When Na23Ba6Ag (Fm-3m) is calculated with r2SCAN, the E_f is 0.0 eV/atom.
When La17TmBi6O36 (P1) is calculated with r²SCANh, the E_f is -3.1 eV/atom.
We ran r2SCAN on cubic ZrMnPd₆ (Fm-3m) and found that its E_f is -0.6 eV/atom.
We ran r2SCAN on trigonal Tc₂Fe₇ (P-3m1) and found that its E_f is 0.1 eV/atom.
We ran r²SCAN+rVV10 on cubic ZnSc₂S₄ (Fd-3m) and found that its E_f is -1.9 eV/atom.
When cubic Na₃Pt₄Ge₄ (I-43m) is calculated with r2SCAN, the E_f is -0.5 eV/atom.
We ran r²SCAN+rVV10 on HgZn4TeSe4 (I-4m2) and found that its E_f is -0.6 eV/atom.
We ran r2SCAN on tetragonal SrNi₄Zn₈ (I4/mmm) and found that its E_f is -0.2 eV/atom.